{"formula": "rock-salt HfC", "sg": "Fm-3m", "case": "Na replacing Hf (NaHf), 1 in 16", "xc": "r2SCAN meta-GGA", "density of states within about 0.4 eV of the Fermi level [states/eV per atom]": 0.244}